First-principles data

We ran DSH on O2 S1 Zn3 (No. 6) and found that its theoretical bandgap is 2.13 eV.
We ran r2SCAN on C1 La1 N2 O2 Y1 (No. 156) and found that its lowest optical phonon frequency at Γ (imaginary shown as negative) is 104.5 cm-1, its one-third of the trace of the high-frequency dielectric tensor is 3.903, its isotropically averaged refractive index n(λ → ∞) is 1.976 and its refractive index difference ne − no is 0.289.
When Cu2 S3 Ti1 (No. 12) is calculated with PBEsol (remark: without LO-TO splitting), the top zone-centre optical mode is 389 cm-1.
When Br1 Cs4 H3 (No. 47) is calculated with LDA, the atomic volume is 33.7 A^3/atom.
We ran HSE06 on Al2 Au3 (No. 139) and found that its electronic DOS in a window of about ±0.2 eV centered on the Fermi energy is 0.212 states/eV per atom.
When Hg1 Sn1 Sr1 (No. 186) (uniaxially strained by +2% along [0001]) is calculated with LDA, the electronic DOS in a window of about ±0.2 eV centered on the Fermi energy is 0.142 states/eV per atom, the total energy per atom referenced to zero strain is 1.643 meV per atom and the longitudinal stress in uniaxial tension (+) or compression (−) is 0.951 GPa.
When SrNi2Si2N (I4/mmm) (+2% uniaxial strain along [100]) is calculated with r2SCAN, the electronic DOS in a window of about ±0.2 eV centered on the Fermi energy is 0.327 states/eV per atom, the total energy per atom referenced to zero strain is 2.262 meV per atom and the longitudinal stress in uniaxial tension (+) or compression (−) is 2.583 GPa.
We ran EAM (force field) on ZrNi6Al (P4/mmm) (+3% biaxial strain in the (110) plane, other dimensions held) and found that its total energy per atom referenced to zero strain is 17.64 meV per atom and its mean biaxial stress (tension positive) is 6.864 GPa.
We ran PBEsol on zincblende ZnSe (+2% (110) biaxial strain) and found that its lowest optical phonon frequency at Γ (imaginary shown as negative) is 195.9 cm-1, its average lattice thermal conductivity at 300 K is 16.25 W m-1 K-1 and its isotopically pure lattice thermal conductivity κ_pure at 300 K, averaged over x, y and z is 17.11 W m-1 K-1. As measured, unstrained ZnSe (F-43m) has a thermal conductivity of 0.19 W/(cm K), or 19 W/(m K) (300 K, lattice part).
When Ge1 Li2 Ra1 Se4 (No. 121) (+1.6% (001) biaxial strain) is calculated with r2SCAN, the theoretical bandgap is 1.88 eV.
We ran PBEsol on Bi1 Na3 S4 (No. 217) and found that its atomic volume is 22.9 A^3/atom.
When Ge1 Hf2 (No. 140) (uniaxially strained by +1.5% along [100]) is calculated with r2SCAN, the direction-averaged ωp is 3.734 eV, the bulk resistivity × MFP, directional mean is 19.78 10⁻¹⁶ Ω m², the total energy per atom referenced to zero strain is 3.048 meV per atom and the longitudinal stress in uniaxial tension (+) or compression (−) is 3.380 GPa.
We ran r2SCAN on Ge1 Si5 Ta2 Ti1 (No. 5) and found that its room-temperature resistivity is 15.8 μΩ·cm.
We ran PBEsol on Hf1 N3 Y2 (No. 164) and found that its electronic DOS in a window of about ±0.2 eV centered on the Fermi energy is 0.180 states/eV per atom, its G_VRH is 150.8 GPa, its VRH Young's modulus is 363.8 GPa, its elastic modulus C11 is 399.1 GPa, its elastic modulus C12 is 102.2 GPa and its elastic modulus C13 is 114.8 GPa.
We ran SevenNet-0 (machine-learned potential) on orthorhombic BeSiN2 and found that its lowest optical phonon frequency at Γ (imaginary shown as negative) is 272.8 cm-1.
We ran LDA on CsK3Se2 (P-4m2) and found that its mh* (harmonic average over directions) is 2.021 m_0.